Calculated properties

| formula | system | method | remark | result |
|---|---|---|---|---|
| HCl adsorbed on Si0.5Ge0.5(100)-(2×1), with one H on each dimer atom | coverage 0.82 per nm², intact | ωB97M-V//r2SCAN+rVV10 | not checked against measurements; one random arrangement of the alloy | adsorption energy (negative if bound) -0.22 eV |
| Zr(NMe2)4 adsorbed on bare β-Ga2O3(010) | molecular adsorption, coverage 0.73 nm⁻² | RPBE-D3//r2SCAN+rVV10 | not checked against measurements; partly dissociated, with a bond stretched by over 18%; the surface is metastable, as it has a lower form; a bond of the surface opens | adsorption energy (negative if bound) -4.55 eV |
| adsorbed SiH4 on β-Si3N4(10-10) with surface densities of 4.5 nm⁻² NH2 and 4.5 nm⁻² NH | molecular adsorption, coverage 0.76 nm⁻² | HSE06-D3//r2SCAN+rVV10 | not checked against measurements | adsorption energy (negative if bound) -0.39 eV |
| MeCHO adsorbed on diamond(100)-(2×1), with one H on each dimer atom | coverage 0.99 per nm², intact | RPBE-D3//r2SCAN+rVV10 | not checked against measurements | adsorption energy (negative if bound) -0.24 eV |
| N2 adsorbed on the Rh(111) surface | - | rev-vdW-DF2 | this method missed its lab check | adsorption energy (negative if bound) -0.64 eV; formation energy (against NH3(g) and H2(g)) 1.05 eV |
| aniline adsorbed on Si(100)-(2×1), with one F on each dimer atom | molecular adsorption, coverage 0.85 nm⁻² | ωB97M-V//r2SCAN+rVV10 | not checked against measurements | adsorption energy (negative if bound) -0.57 eV |
| XeF2 adsorption on fluorinated monoclinic HfO2(001), bridging F coverage 7.6 nm⁻² | molecular adsorption, coverage 0.95 nm⁻² | HSE06-D3//r2SCAN+rVV10 | not checked against measurements; one of several forms of this termination; the surface is metastable, as it has a lower form; at best metastable, as a reacted form is lower in r2SCAN+rVV10 | adsorption energy (negative if bound) -1.00 eV |
| HNMe2 adsorbed on hydroxylated rutile SnO2(110), with 4.7 terminal OH and 4.7 bridging OH per nm² | molecular adsorption, coverage 0.78 nm⁻² | ωB97M-V//r2SCAN+rVV10 | not checked against measurements; depends on the slab's thickness | adsorption energy (negative if bound) -0.62 eV |
| SiH3/TiN(100), clean surface | molecular adsorption, coverage 0.86 nm⁻² | RPBE | the same calculation in r2SCAN+rVV10 missed its lab check | adsorption energy (negative if bound) -1.51 eV |
| Si(CH3)3(OH) adsorbed on Mo(110) | - | r2SCAN+rVV10//rev-vdW-DF2 | the same calculation in rev-vdW-DF2 missed its lab check | adsorption energy (negative if bound) -1.15 eV; formation energy (against CH4(g), SiH4(g), H2O(g) and H2(g)) -1.32 eV |
| MeOH adsorbed on fluorinated bixbyite Y2O3(111), with 3.1 bridging F per nm² | coverage 0.52 per nm², intact | r2SCAN+rVV10 | not checked against measurements | adsorption energy (negative if bound) -1.18 eV |
| NiCp2 adsorbed on Ni/Si-terminated NiSi(111) | - | rev-vdW-DF2 | this method missed its lab check | adsorption energy (negative if bound) -1.91 eV; formation energy (against Ni(s), CH4(g) and H2(g)) 11.01 eV |
| atomic Cl adsorbed on fluorinated α-Al2O3(1-102), with 8.2 terminal F and 8.2 bridging F per nm² | 0.82/nm² coverage | ωB97M-V//r2SCAN+rVV10 | not checked against measurements; the surface is metastable, as it has a lower form; a bond of the surface opens | adsorption energy (negative if bound) -0.57 eV; adsorption energy (against half a free Cl2 molecule) 0.68 eV |
| SiCl3N(C(CH3)(NCH3))(CH3) adsorbed on Co/Si-terminated CoSi(100) | - | optB88-vdW//rev-vdW-DF2 | the same calculation in rev-vdW-DF2 missed its lab check; a lower, chelated state may have been missed | adsorption energy (negative if bound) -1.40 eV; formation energy (against CH4(g), NH3(g), SiH4(g), HCl(g) and H2(g)) -0.09 eV |
| N2H4 adsorbed on the Ir(211) surface | - | r2SCAN+rVV10//rev-vdW-DF2 | the same calculation in rev-vdW-DF2 missed its lab check | adsorption energy (negative if bound) -2.34 eV; formation energy (against NH3(g) and H2(g)) -0.29 eV |
| Si2H6 adsorbed on Si-terminated C54-TiSi2(111) precovered with 10.3 Cl per nm² | 1.36 nm² cell | rev-vdW-DF2 | this method missed its lab check on clean surfaces; the surface itself rearranges; the layer rearranges into a lower form than its reference; an adsorbed state may be short-lived; it may split as it lands; the layer has a lower arrangement that the search missed; may include a further rebuilding of the surface | adsorption energy (negative if bound) -0.30 eV |
| NH3 adsorbed on the bare (110) facet of W | molecular adsorption, coverage 0.88 nm⁻² | RPBE | the same calculation in r2SCAN+rVV10 missed its lab check | adsorption energy (negative if bound) -0.78 eV |
| atomic I adsorbed on Si-terminated IrSi(011) (axes b < a < c) | - | r2SCAN+rVV10//rev-vdW-DF2 | the same calculation in rev-vdW-DF2 missed its lab check | adsorption energy (negative if bound) -2.67 eV; formation energy (against HI(g) and H2(g)) -1.58 eV |
| CH3CHCHC(CH3)O adsorbate on the Co/Si-terminated CoSi2(110) facet | - | optB88-vdW//rev-vdW-DF2 | the same calculation in rev-vdW-DF2 missed its lab check | adsorption energy (negative if bound) -2.19 eV; formation energy (against CH4(g), H2O(g) and H2(g)) 3.12 eV |
| clean monoclinic ZrO2(-111) substrate after CHF3 adsorption | molecular adsorption, coverage 0.75 nm⁻² | r2SCAN+rVV10 | not checked against measurements | adsorption energy (negative if bound) -0.73 eV |
| ZnEt2 adsorbed on fluorinated anatase TiO2(101), with 5.2 terminal F and 5.2 bridging F per nm² | molecular adsorption, coverage 0.86 nm⁻² | RPBE-D3//r2SCAN+rVV10 | not checked against measurements; its spin isn't that in which it was relaxed; the gap nearly closes, so it's sensitive to the cell and method | adsorption energy (negative if bound) -0.64 eV |
| RuCp2 adsorbed on a free monolayer of WSe2 | molecular adsorption, coverage 0.66 nm⁻² | rev-vdW-DF2//r2SCAN+rVV10 | not checked against measurements | adsorption energy (negative if bound) -0.42 eV |
| Al2Me6 adsorbed on α-cristobalite SiO2(101) with 4.9 single silanols per nm² | molecular adsorption, coverage 0.61 nm⁻² | r2SCAN+rVV10 | this method missed its lab check; partly dissociated, with a bond stretched by over 18% | adsorption energy (negative if bound) -0.73 eV |
| WF6 over fluorinated c-In2O3(111) (bixbyite, 3.4 F_br per nm²) | molecular adsorption, coverage 0.56 nm⁻² | HSE06-D3//r2SCAN+rVV10 | not checked against measurements; at best metastable, as a reacted form is lower in r2SCAN+rVV10; a bond of the surface opens | adsorption energy (negative if bound) -1.50 eV |